Relaxed structures from a DFT study of Mg at the coincidence interface of Rh(111) with two sheets of graphene

They can include metastable forms and reference structures, such as a clean host or a free molecule. Learned potentials proposed many of the starting structures, and made any amorphous part.

A periodic cell (MgRh107), relaxed in r2SCAN+rVV10:
108
Lattice="11.362 0 0 0 11.362 0 0 0 11.362" pbc="T T T"
Rh 3.802 0 0
Mg 7.574 -0.001 -0.001
Rh 11.346 -0.001 0
Rh 1.893 1.893 0
Rh 5.67 1.904 -0.001
Rh 9.478 1.904 0
Rh 0.011 3.799 0
Rh 3.776 3.799 0
Rh 7.574 3.772 0
Rh 1.893 5.681 0
Rh 5.681 5.681 0
Rh 9.467 5.681 0
Rh 0.011 7.562 0
Rh 3.775 7.563 0
Rh 7.574 7.59 0
Rh 1.893 9.468 0
Rh 5.67 9.458 0
Rh 9.478 9.457 0.001
Rh 1.893 0 1.893
Rh 5.671 0 1.903
Rh 9.479 0 1.904
Rh -0.001 1.895 1.894
Rh 3.787 1.894 1.894
Rh 7.574 1.903 1.904
Rh 1.893 3.787 1.898
Rh 5.68 3.787 1.894
Rh 9.468 3.787 1.894
Rh 0 5.681 1.898
Rh 3.787 5.68 1.898
Rh 7.574 5.681 1.893
Rh 1.893 7.574 1.898
Rh 5.68 7.575 1.894
Rh 9.469 7.575 1.895
Rh -0.001 9.467 1.895
Rh 3.787 9.468 1.895
Rh 7.575 9.457 1.904
Rh 0.011 0 3.799
Rh 3.776 0 3.799
Rh 7.574 0 3.772
Rh 1.893 1.897 3.788
Rh 5.68 1.894 3.787
Rh 9.468 1.894 3.787
Rh 3.788 3.786 3.787
Rh 7.574 3.798 3.799
Rh 11.36 3.785 3.786
Rh 1.893 5.681 3.789
Rh 5.677 5.681 3.788
Rh 9.471 5.68 3.788
Rh 3.788 7.576 3.786
Rh 7.574 7.563 3.799
Rh 11.36 7.576 3.787
Rh 1.893 9.464 3.788
Rh 5.68 9.468 3.787
Rh 9.468 9.468 3.787
Rh 1.893 0 5.681
Rh 5.681 -0.001 5.681
Rh 9.467 0 5.681
Rh 0 1.898 5.682
Rh 3.787 1.897 5.681
Rh 7.574 1.893 5.681
Rh 1.893 3.789 5.681
Rh 5.677 3.788 5.681
Rh 9.471 3.787 5.681
Rh 0.001 5.68 5.681
Rh 3.785 5.681 5.681
Rh 7.574 5.681 5.681
Rh 1.893 7.572 5.681
Rh 5.677 7.574 5.681
Rh 9.471 7.574 5.681
Rh -0.001 9.464 5.681
Rh 3.786 9.464 5.681
Rh 7.574 9.469 5.681
Rh 0.01 0 7.564
Rh 3.776 -0.001 7.564
Rh 7.574 0 7.59
Rh 1.893 1.897 7.574
Rh 5.68 1.893 7.575
Rh 9.468 1.894 7.576
Rh 3.788 3.786 7.576
Rh 7.574 3.799 7.564
Rh 11.36 3.786 7.576
Rh 1.893 5.681 7.573
Rh 5.677 5.681 7.574
Rh 9.472 5.68 7.574
Rh 3.788 7.576 7.576
Rh 7.574 7.563 7.564
Rh 11.36 7.575 7.576
Rh 1.893 9.464 7.574
Rh 5.68 9.467 7.575
Rh 9.469 9.468 7.575
Rh 1.893 -0.001 9.469
Rh 5.67 -0.001 9.459
Rh 9.478 0 9.459
Rh -0.001 1.894 9.468
Rh 3.787 1.894 9.468
Rh 7.574 1.904 9.459
Rh 1.893 3.788 9.464
Rh 5.679 3.787 9.467
Rh 9.469 3.787 9.468
Rh -0.001 5.681 9.465
Rh 3.786 5.681 9.464
Rh 7.574 5.681 9.469
Rh 1.893 7.574 9.464
Rh 5.68 7.575 9.468
Rh 9.469 7.575 9.468
Rh -0.001 9.468 9.468
Rh 3.787 9.467 9.468
Rh 7.574 9.458 9.458

A periodic cell (MgRh108), relaxed in r2SCAN+rVV10:
109
Lattice="11.362 0 0 0 11.362 0 0 0 11.362" pbc="T T T"
Rh 0.013 0.014 0.014
Rh 3.773 0.015 0.011
Rh 0.012 3.774 0.012
Rh 3.773 3.774 0.012
Rh 7.573 7.576 0
Mg 1.891 1.891 1.892
Rh 4.146 1.894 1.892
Rh 7.573 1.894 1.892
Rh 10.998 1.896 1.893
Rh 5.721 3.843 1.893
Rh 9.425 3.844 1.892
Rh 1.892 4.146 1.893
Rh 3.84 5.722 1.891
Rh 7.574 5.692 1.892
Rh 11.307 5.723 1.893
Rh 1.892 7.575 1.892
Rh 5.691 7.574 1.892
Rh 9.456 7.575 1.892
Rh 3.841 9.426 1.891
Rh 11.306 9.428 1.893
Rh 7.573 9.458 1.893
Rh 1.894 10.999 1.892
Rh 5.721 11.308 1.893
Rh 9.426 11.308 1.891
Rh 0.013 0.015 3.771
Rh 3.772 0.015 3.773
Rh 5.721 1.894 3.84
Rh 9.426 1.894 3.841
Rh 0.011 3.774 3.774
Rh 3.773 3.775 3.772
Rh 7.573 3.8 3.799
Rh 1.892 5.723 3.84
Rh 5.688 5.69 3.795
Rh 9.458 5.691 3.796
Rh 3.799 7.575 3.799
Rh 7.573 7.575 3.784
Rh 11.348 7.575 3.798
Rh 1.892 9.427 3.84
Rh 5.688 9.46 3.795
Rh 9.458 9.46 3.796
Rh 7.573 11.35 3.799
Rh 1.892 1.895 4.147
Rh 3.84 1.893 5.721
Rh 7.573 1.894 5.691
Rh 11.306 1.895 5.721
Rh 1.893 3.843 5.721
Rh 5.688 3.797 5.688
Rh 9.458 3.798 5.689
Rh 3.795 5.69 5.688
Rh 7.573 5.686 5.683
Rh 11.35 5.691 5.689
Rh 1.892 7.574 5.691
Rh 5.683 7.575 5.683
Rh 9.463 7.576 5.683
Rh 3.795 9.46 5.689
Rh 7.573 9.465 5.682
Rh 11.351 9.46 5.688
Rh 1.893 11.309 5.72
Rh 5.688 11.354 5.688
Rh 9.458 11.353 5.689
Rh 7.573 0 7.573
Rh 1.892 1.894 7.573
Rh 5.691 1.895 7.573
Rh 9.456 1.893 7.573
Rh 3.799 3.8 7.573
Rh 7.573 3.789 7.573
Rh 11.348 3.8 7.573
Rh 1.893 5.692 7.573
Rh 5.683 5.685 7.574
Rh 9.463 5.685 7.574
Rh -0.001 7.576 7.573
Rh 3.785 7.574 7.573
Rh 7.574 7.576 7.573
Rh 1.892 9.458 7.573
Rh 5.683 9.465 7.573
Rh 9.464 9.465 7.573
Rh 3.799 11.35 7.573
Rh 11.348 11.35 7.573
Rh 3.841 1.893 9.425
Rh 11.307 1.895 9.425
Rh 1.892 3.843 9.426
Rh 1.892 11.308 9.426
Rh 7.573 1.894 9.455
Rh 5.688 3.798 9.458
Rh 9.459 3.797 9.458
Rh 3.796 5.69 9.458
Rh 7.573 5.686 9.464
Rh 11.352 5.691 9.458
Rh 1.892 7.575 9.455
Rh 5.684 7.575 9.463
Rh 9.463 7.576 9.464
Rh 3.797 9.46 9.457
Rh 7.573 9.465 9.464
Rh 11.352 9.46 9.458
Rh 5.689 11.353 9.458
Rh 9.458 11.353 9.459
Rh 1.893 1.895 10.999
Rh 5.72 1.895 11.306
Rh 9.425 1.895 11.306
Rh 7.573 3.8 11.348
Rh 1.893 5.723 11.307
Rh 3.798 7.575 11.348
Rh 11.348 7.575 11.348
Rh 1.893 9.427 11.305
Rh 7.573 11.35 11.348
Rh 5.689 5.69 11.35
Rh 9.458 5.691 11.351
Rh 5.688 9.46 11.35
Rh 9.459 9.461 11.351

A periodic cell (C64MgRh90), relaxed in r2SCAN+rVV10 with the first 45 atoms held:
155
Lattice="9.3746 2.3196 0 -6.6962 6.9589 0 0 0 22.1977" pbc="T T T"
C -3.356 3.497 15.655
C 5.347 3.485 15.655
C 4 3.873 15.656
C 6.356 4.457 15.656
C 3.663 5.233 15.655
C 4.673 6.205 15.656
C 5.68 2.144 15.91
C 3.005 2.914 15.913
C 7.684 4.075 15.913
C -2.361 4.456 15.91
C 2.336 5.615 15.91
C 4.34 7.546 15.913
C 4.676 1.186 16.094
C 3.344 1.572 16.113
C 7.012 1.767 16.105
C -0.698 2.72 16.113
C 8.012 2.727 16.094
C 1.674 3.304 16.094
C -1.03 4.066 16.094
C 1.343 4.65 16.105
C -2.7 5.798 16.105
C -4.032 6.185 16.094
C 2.008 6.963 16.094
C 3.008 7.923 16.113
C 2.346 0.584 16.37
C 0.992 0.979 16.419
C 0.657 2.349 16.37
C 9.347 2.323 16.37
C -0.012 5.023 16.354
C -0.347 6.391 16.391
C -1.7 6.785 16.354
C 0.67 7.366 16.354
Rh 0.968 2.531 18.628
Rh 9.034 2.502 18.628
Rh -0.329 4.842 18.623
Rh -4.348 7.182 18.628
Rh -1.699 7.15 18.623
Rh 0.985 7.182 18.623
Rh -1.703 2.513 18.7
Rh 3.668 2.546 18.7
Rh 6.334 2.536 18.697
Rh -3.027 4.827 18.697
Rh 5.01 4.845 18.724
Rh 2.348 4.853 18.697
Rh 3.69 7.157 18.7
Rh 0.993 0.979 0.811
Rh 3.678 0.976 0.802
Rh -3.028 3.299 0.802
Rh -0.349 3.305 0.803
Rh 2.332 3.3 0.804
Rh 5.011 3.3 0.801
Rh 7.687 3.301 0.805
Rh -4.365 5.615 0.811
Rh -1.687 5.618 0.798
Rh 0.991 5.617 0.798
Rh 3.668 5.615 0.802
Rh -0.347 7.938 0.797
Rh 2.327 7.934 0.808
Rh -1.687 2.525 2.998
Rh 0.991 2.526 2.999
Rh 3.667 2.527 2.997
Rh 6.35 2.523 2.992
Rh 9.029 2.532 3.005
Rh -3.025 4.848 2.994
Rh -0.35 4.844 3.002
Rh 2.326 4.843 2.994
Rh 5.01 4.845 2.99
Rh -4.362 7.164 3.005
Rh -1.686 7.167 2.993
Rh 0.991 7.165 2.993
Rh 3.666 7.165 3.004
Rh -0.351 1.748 5.182
Rh 2.329 1.762 5.192
Rh 5.009 1.753 5.193
Rh -1.685 4.075 5.198
Rh 0.987 4.077 5.197
Rh 3.668 4.076 5.193
Rh 6.348 4.074 5.193
Rh -5.705 6.393 5.196
Rh -3.031 6.396 5.178
Rh -0.349 6.389 5.198
Rh 2.336 6.395 5.18
Rh 5.016 6.39 5.192
Rh 0.985 8.707 5.19
Rh 0.99 0.981 7.345
Rh 3.666 0.976 7.344
Rh 7.692 3.3 7.347
Rh -4.366 5.619 7.348
Rh 2.33 7.939 7.345
Rh -3.016 3.306 7.368
Rh -0.35 3.317 7.387
Rh 2.319 3.306 7.364
Rh 5.009 3.302 7.359
Rh -1.674 5.611 7.388
Rh 0.978 5.609 7.391
Rh 3.669 5.624 7.351
Rh -0.349 7.927 7.364
Rh -1.72 2.498 9.504
Rh 1.014 2.487 9.501
Rh 3.66 2.527 9.516
Rh 6.358 2.51 9.514
Rh 9.033 2.543 9.505
Rh -3.076 4.847 9.504
Rh 2.367 4.824 9.503
Rh 5.019 4.852 9.531
Rh -4.348 7.158 9.505
Rh -1.693 7.212 9.495
Rh 1.009 7.204 9.498
Rh 3.645 7.158 9.509
Mg -0.352 4.847 9.799
C 5.006 4.851 12.488
C -1.689 1.757 12.643
C 4.336 2.528 12.627
C 2.996 2.917 12.64
C -2.023 3.112 12.636
C 6.68 3.108 12.629
C -3.361 3.5 12.558
C 5.341 3.494 12.555
C 2.661 4.273 12.632
C -3.696 4.852 12.631
C -5.038 5.239 12.638
C 3.663 5.239 12.556
C 3.329 6.592 12.629
C -0.017 0.018 12.727
C 2.328 0.597 12.727
C -0.352 1.371 12.719
C 1.994 1.951 12.717
C 0.654 2.337 12.734
C -5.373 6.59 12.713
C 4.671 1.178 12.757
C 7.013 1.758 12.757
C 0.32 3.691 12.783
C -1.021 4.077 12.774
C 1.325 4.659 12.77
C -1.356 5.43 12.833
C -2.695 5.816 12.762
C 0.99 6.012 12.83
C 1.993 6.978 12.758
C -3.029 7.169 12.768
C -0.687 7.752 12.822
C 1.657 8.33 12.766
C -0.35 6.398 12.884
Rh -0.339 1.75 20.84
Rh 2.324 1.745 20.843
Rh 5.011 1.739 20.832
Rh -1.676 4.081 20.833
Rh 0.986 4.06 20.823
Rh 3.661 4.064 20.841
Rh 6.361 4.067 20.841
Rh -5.707 6.401 20.847
Rh -3.035 6.402 20.821
Rh -0.348 6.392 20.823
Rh 2.318 6.398 20.83
Rh 5.007 6.405 20.843
Rh 1.007 8.713 20.824

A periodic cell (C64MgRh90), relaxed in r2SCAN+rVV10 with the first 45 atoms held:
155
Lattice="9.3746 2.3196 0 -6.6962 6.9589 0 0 0 22.1977" pbc="T T T"
C -3.356 3.497 15.655
C 5.347 3.485 15.655
C 4 3.873 15.656
C 6.356 4.457 15.656
C 3.663 5.233 15.655
C 4.673 6.205 15.656
C 5.68 2.144 15.91
C 3.005 2.914 15.913
C 7.684 4.075 15.913
C -2.361 4.456 15.91
C 2.336 5.615 15.91
C 4.34 7.546 15.913
C 4.676 1.186 16.094
C 3.344 1.572 16.113
C 7.012 1.767 16.105
C -0.698 2.72 16.113
C 8.012 2.727 16.094
C 1.674 3.304 16.094
C -1.03 4.066 16.094
C 1.343 4.65 16.105
C -2.7 5.798 16.105
C -4.032 6.185 16.094
C 2.008 6.963 16.094
C 3.008 7.923 16.113
C 2.346 0.584 16.37
C 0.992 0.979 16.419
C 0.657 2.349 16.37
C 9.347 2.323 16.37
C -0.012 5.023 16.354
C -0.347 6.391 16.391
C -1.7 6.785 16.354
C 0.67 7.366 16.354
Rh 0.968 2.531 18.628
Rh 9.034 2.502 18.628
Rh -0.329 4.842 18.623
Rh -4.348 7.182 18.628
Rh -1.699 7.15 18.623
Rh 0.985 7.182 18.623
Rh -1.703 2.513 18.7
Rh 3.668 2.546 18.7
Rh 6.334 2.536 18.697
Rh -3.027 4.827 18.697
Rh 5.01 4.845 18.724
Rh 2.348 4.853 18.697
Rh 3.69 7.157 18.7
Rh 0.992 0.981 0.805
Rh 3.677 0.978 0.807
Rh -3.031 3.299 0.802
Rh -0.35 3.304 0.802
Rh 2.332 3.3 0.805
Rh 5.011 3.3 0.802
Rh 7.686 3.298 0.804
Rh -4.366 5.618 0.81
Rh -1.688 5.617 0.802
Rh 0.991 5.617 0.798
Rh 3.669 5.615 0.803
Rh -0.346 7.936 0.797
Rh 2.327 7.933 0.802
Rh -1.687 2.523 2.997
Rh 0.988 2.526 2.999
Rh 3.667 2.527 2.998
Rh 6.35 2.524 2.993
Rh 9.027 2.526 2.998
Rh -3.032 4.847 2.999
Rh -0.35 4.842 2.993
Rh 2.326 4.845 3.002
Rh 5.007 4.844 2.992
Rh -4.368 7.173 3.004
Rh -1.684 7.164 2.998
Rh 0.994 7.165 2.993
Rh 3.668 7.168 2.997
Rh 2.328 1.749 5.181
Rh -0.35 1.754 5.193
Rh 5.005 1.761 5.192
Rh -1.684 4.072 5.191
Rh 0.991 4.076 5.196
Rh 3.666 4.077 5.198
Rh 6.343 4.074 5.194
Rh -5.711 6.386 5.192
Rh -3.028 6.393 5.193
Rh -0.357 6.397 5.178
Rh 2.329 6.388 5.197
Rh 5.013 6.393 5.181
Rh 0.988 8.709 5.191
Rh 0.994 0.979 7.342
Rh 3.667 0.982 7.348
Rh -4.37 5.619 7.349
Rh -1.691 5.619 7.347
Rh -0.354 7.937 7.347
Rh -3.033 3.304 7.353
Rh -0.338 3.306 7.36
Rh 2.327 3.316 7.387
Rh 4.994 3.308 7.368
Rh 7.685 3.301 7.355
Rh 1.004 5.612 7.385
Rh 3.654 5.609 7.391
Rh 2.328 7.925 7.362
Rh -1.676 2.534 9.516
Rh 0.946 2.493 9.496
Rh 3.696 2.488 9.507
Rh 6.345 2.527 9.515
Rh 9.029 2.511 9.51
Rh -3.051 4.847 9.508
Rh -0.4 4.839 9.496
Rh 5.048 4.829 9.518
Rh -4.366 7.193 9.506
Rh -1.668 7.153 9.502
Rh 0.983 7.203 9.495
Rh 3.684 7.21 9.505
Mg 2.321 4.839 9.793
C 5.005 4.805 12.495
C 6.012 5.774 12.55
C 4.335 2.483 12.634
C -2.023 3.067 12.625
C 6.678 3.062 12.631
C 5.34 3.449 12.56
C 7.684 4.032 12.644
C -3.698 4.807 12.618
C 3.663 5.194 12.578
C 3.328 6.548 12.643
C 4.335 7.514 12.635
C -0.354 1.327 12.724
C 1.991 1.906 12.73
C 0.652 2.293 12.744
C 2.995 2.871 12.657
C 2.659 4.228 12.664
C -2.695 5.771 12.741
C -5.375 6.545 12.715
C -4.37 7.511 12.726
C -2.026 8.091 12.75
C 2.66 9.252 12.735
C 0.317 3.646 12.781
C -1.022 4.033 12.755
C 1.322 4.614 12.784
C -1.357 5.385 12.809
C 0.987 5.967 12.835
C 1.991 6.933 12.771
C -3.03 7.124 12.756
C -0.688 7.705 12.814
C 1.655 8.286 12.774
C 0.315 8.672 12.759
C -0.354 6.353 12.871
Rh -0.34 1.75 20.841
Rh 2.324 1.746 20.84
Rh 5.01 1.738 20.833
Rh -1.677 4.081 20.834
Rh 0.986 4.06 20.823
Rh 3.66 4.064 20.841
Rh 6.36 4.067 20.841
Rh -5.706 6.401 20.843
Rh -3.035 6.402 20.827
Rh -0.348 6.392 20.821
Rh 2.318 6.397 20.833
Rh 5.006 6.405 20.839
Rh 1.005 8.713 20.823

A periodic cell (C64MgRh90), relaxed in r2SCAN+rVV10 with the first 45 atoms held:
155
Lattice="9.3746 2.3196 0 -6.6962 6.9589 0 0 0 22.1977" pbc="T T T"
C -3.356 3.497 15.655
C 5.347 3.485 15.655
C 4 3.873 15.656
C 6.356 4.457 15.656
C 3.663 5.233 15.655
C 4.673 6.205 15.656
C 5.68 2.144 15.91
C 3.005 2.914 15.913
C 7.684 4.075 15.913
C -2.361 4.456 15.91
C 2.336 5.615 15.91
C 4.34 7.546 15.913
C 4.676 1.186 16.094
C 3.344 1.572 16.113
C 7.012 1.767 16.105
C -0.698 2.72 16.113
C 8.012 2.727 16.094
C 1.674 3.304 16.094
C -1.03 4.066 16.094
C 1.343 4.65 16.105
C -2.7 5.798 16.105
C -4.032 6.185 16.094
C 2.008 6.963 16.094
C 3.008 7.923 16.113
C 2.346 0.584 16.37
C 0.992 0.979 16.419
C 0.657 2.349 16.37
C 9.347 2.323 16.37
C -0.012 5.023 16.354
C -0.347 6.391 16.391
C -1.7 6.785 16.354
C 0.67 7.366 16.354
Rh 0.968 2.531 18.628
Rh 9.034 2.502 18.628
Rh -0.329 4.842 18.623
Rh -4.348 7.182 18.628
Rh -1.699 7.15 18.623
Rh 0.985 7.182 18.623
Rh -1.703 2.513 18.7
Rh 3.668 2.546 18.7
Rh 6.334 2.536 18.697
Rh -3.027 4.827 18.697
Rh 5.01 4.845 18.724
Rh 2.348 4.853 18.697
Rh 3.69 7.157 18.7
Rh 0.991 0.979 0.803
Rh 3.676 0.979 0.799
Rh -3.029 3.299 0.802
Rh -0.352 3.304 0.8
Rh 2.331 3.299 0.803
Rh 5.011 3.3 0.801
Rh 7.686 3.298 0.803
Rh -4.366 5.616 0.803
Rh -1.688 5.62 0.8
Rh 0.99 5.616 0.8
Rh 3.67 5.615 0.801
Rh -0.346 7.937 0.8
Rh 2.328 7.931 0.8
Rh -1.688 2.521 2.995
Rh 0.989 2.523 2.996
Rh 3.665 2.527 2.995
Rh 6.351 2.524 2.99
Rh 9.028 2.526 2.996
Rh -3.028 4.849 2.991
Rh -0.356 4.841 2.996
Rh 2.326 4.842 2.99
Rh 5.008 4.845 2.997
Rh -4.369 7.167 2.995
Rh -1.689 7.173 2.996
Rh 0.998 7.161 2.996
Rh 3.672 7.167 2.995
Rh 5.007 1.746 5.176
Rh -0.353 1.753 5.191
Rh 2.33 1.755 5.191
Rh -1.684 4.075 5.176
Rh 0.996 4.073 5.188
Rh 3.671 4.075 5.193
Rh 6.343 4.074 5.194
Rh -5.706 6.389 5.191
Rh -3.031 6.386 5.187
Rh -0.35 6.393 5.191
Rh 2.323 6.395 5.176
Rh 5.007 6.388 5.193
Rh 0.986 8.716 5.188
Rh 0.989 0.979 7.348
Rh 3.673 0.979 7.342
Rh -0.352 3.304 7.342
Rh -1.691 5.618 7.347
Rh 0.991 5.618 7.346
Rh -0.351 7.94 7.347
Rh 2.325 7.934 7.342
Rh -3.043 3.289 7.382
Rh 2.342 3.305 7.359
Rh 5.006 3.315 7.381
Rh 7.674 3.307 7.36
Rh -4.369 5.604 7.36
Rh 3.683 5.611 7.38
Rh -1.645 2.51 9.498
Rh 0.995 2.528 9.508
Rh 3.631 2.494 9.497
Rh 6.382 2.487 9.499
Rh 9.018 2.528 9.508
Rh -0.377 4.837 9.5
Rh 2.276 4.831 9.498
Rh -3.014 4.895 9.499
Rh 1.008 7.144 9.5
Rh -4.368 7.157 9.508
Rh -1.684 7.191 9.501
Rh 3.658 7.208 9.498
Mg 5.006 4.844 9.783
C 6.669 3.078 12.65
C 5.329 3.464 12.6
C -3.708 4.823 12.645
C 4.994 4.821 12.563
C 3.652 5.21 12.601
C 6.002 5.79 12.597
C -0.362 1.342 12.721
C 1.981 1.922 12.723
C 0.642 2.309 12.734
C 4.324 2.498 12.654
C 2.985 2.888 12.663
C -2.033 3.082 12.651
C 7.674 4.047 12.659
C 2.648 4.242 12.655
C -5.385 6.561 12.717
C 3.318 6.564 12.651
C -4.38 7.527 12.729
C 4.325 7.529 12.654
C 2.65 9.267 12.729
C 0.308 3.662 12.767
C -1.031 4.048 12.755
C 1.312 4.63 12.759
C -1.366 5.4 12.807
C -2.705 5.787 12.75
C 0.977 5.982 12.81
C 1.98 6.948 12.755
C -3.04 7.14 12.761
C -0.698 7.72 12.808
C -2.037 8.106 12.755
C 1.645 8.301 12.761
C 0.306 8.686 12.754
C -0.363 6.368 12.854
Rh -0.339 1.75 20.841
Rh 2.324 1.747 20.84
Rh 5.011 1.738 20.829
Rh -1.677 4.081 20.829
Rh 0.986 4.061 20.823
Rh 3.661 4.064 20.841
Rh 6.36 4.067 20.841
Rh -5.707 6.401 20.841
Rh -3.034 6.402 20.823
Rh -0.348 6.392 20.826
Rh 2.317 6.396 20.829
Rh 5.007 6.404 20.841
Rh 1.004 8.712 20.823

A periodic cell (C64MgRh90), relaxed in r2SCAN+rVV10 with the first 45 atoms held:
155
Lattice="9.3746 2.3196 0 -6.6962 6.9589 0 0 0 22.1977" pbc="T T T"
C -3.356 3.497 15.655
C 5.347 3.485 15.655
C 4 3.873 15.656
C 6.356 4.457 15.656
C 3.663 5.233 15.655
C 4.673 6.205 15.656
C 5.68 2.144 15.91
C 3.005 2.914 15.913
C 7.684 4.075 15.913
C -2.361 4.456 15.91
C 2.336 5.615 15.91
C 4.34 7.546 15.913
C 4.676 1.186 16.094
C 3.344 1.572 16.113
C 7.012 1.767 16.105
C -0.698 2.72 16.113
C 8.012 2.727 16.094
C 1.674 3.304 16.094
C -1.03 4.066 16.094
C 1.343 4.65 16.105
C -2.7 5.798 16.105
C -4.032 6.185 16.094
C 2.008 6.963 16.094
C 3.008 7.923 16.113
C 2.346 0.584 16.37
C 0.992 0.979 16.419
C 0.657 2.349 16.37
C 9.347 2.323 16.37
C -0.012 5.023 16.354
C -0.347 6.391 16.391
C -1.7 6.785 16.354
C 0.67 7.366 16.354
Rh 0.968 2.531 18.628
Rh 9.034 2.502 18.628
Rh -0.329 4.842 18.623
Rh -4.348 7.182 18.628
Rh -1.699 7.15 18.623
Rh 0.985 7.182 18.623
Rh -1.703 2.513 18.7
Rh 3.668 2.546 18.7
Rh 6.334 2.536 18.697
Rh -3.027 4.827 18.697
Rh 5.01 4.845 18.724
Rh 2.348 4.853 18.697
Rh 3.69 7.157 18.7
Rh 0.992 0.977 0.805
Rh 3.677 0.977 0.802
Rh -3.029 3.3 0.808
Rh -0.35 3.301 0.807
Rh 2.333 3.297 0.805
Rh 5.011 3.298 0.803
Rh 7.685 3.297 0.804
Rh -4.364 5.617 0.804
Rh -1.686 5.617 0.801
Rh 0.992 5.615 0.796
Rh 3.67 5.614 0.801
Rh -0.346 7.936 0.796
Rh 2.328 7.931 0.801
Rh -1.691 2.518 3.003
Rh 0.991 2.52 2.998
Rh 3.667 2.524 3.006
Rh 6.35 2.519 2.993
Rh 9.03 2.523 2.997
Rh -0.344 4.839 2.998
Rh 2.329 4.843 2.993
Rh 5.007 4.843 2.991
Rh -3.025 4.853 2.999
Rh -4.368 7.167 2.998
Rh -1.686 7.167 2.993
Rh 0.994 7.163 2.991
Rh 3.67 7.165 2.996
Rh -0.343 1.749 5.191
Rh 2.334 1.754 5.198
Rh 5.006 1.753 5.197
Rh -1.69 4.07 5.193
Rh 0.984 4.076 5.178
Rh 3.67 4.068 5.198
Rh 6.352 4.072 5.18
Rh -5.703 6.389 5.193
Rh -3.026 6.383 5.178
Rh -0.35 6.396 5.191
Rh 2.331 6.387 5.192
Rh 5.005 6.383 5.191
Rh 0.988 8.709 5.191
Rh -0.348 3.296 7.344
Rh 7.686 3.303 7.345
Rh -4.363 5.614 7.345
Rh -1.69 5.616 7.348
Rh 0.989 5.611 7.348
Rh 1.003 0.984 7.358
Rh 3.667 0.993 7.384
Rh -3.03 3.294 7.353
Rh 2.346 3.288 7.385
Rh 4.995 3.287 7.389
Rh 3.671 5.601 7.367
Rh -0.361 7.944 7.363
Rh 2.33 7.936 7.353
Rh -1.706 2.514 9.51
Rh 0.939 2.514 9.498
Rh 6.4 2.502 9.498
Rh 9.04 2.524 9.51
Rh -0.338 4.828 9.502
Rh -3.025 4.874 9.507
Rh 2.315 4.877 9.502
Rh 5.026 4.885 9.519
Rh -4.403 7.136 9.496
Rh -1.656 7.13 9.496
Rh 0.982 7.16 9.508
Rh 3.666 7.151 9.517
Mg 3.67 2.518 9.799
C 5.011 4.899 12.501
C -1.684 1.805 12.633
C -2.017 3.16 12.625
C 6.685 3.155 12.63
C -3.356 3.548 12.557
C 5.346 3.542 12.572
C 2.664 4.321 12.644
C -3.691 4.9 12.636
C -5.033 5.286 12.644
C 3.668 5.287 12.565
C 3.334 6.64 12.627
C -0.012 0.065 12.724
C -0.347 1.419 12.712
C 1.997 1.998 12.741
C 0.657 2.386 12.733
C 4.341 2.576 12.666
C 3.001 2.965 12.677
C -1.015 4.125 12.748
C -5.368 6.637 12.723
C 1.997 7.025 12.745
C 2.333 0.644 12.755
C 4.676 1.224 12.78
C 7.018 1.805 12.751
C 0.324 3.74 12.764
C 1.328 4.707 12.756
C -1.35 5.477 12.815
C -2.689 5.862 12.766
C 0.994 6.059 12.806
C -3.024 7.215 12.793
C -0.681 7.797 12.82
C 1.661 8.377 12.755
C -0.346 6.444 12.863
Rh 2.324 1.746 20.842
Rh 5.011 1.737 20.832
Rh -0.34 1.75 20.843
Rh -1.676 4.08 20.836
Rh 0.986 4.059 20.82
Rh 3.661 4.063 20.842
Rh 6.36 4.067 20.839
Rh -5.707 6.4 20.842
Rh -3.034 6.401 20.821
Rh -0.348 6.39 20.824
Rh 2.318 6.396 20.831
Rh 5.009 6.403 20.843
Rh 1.005 8.712 20.822
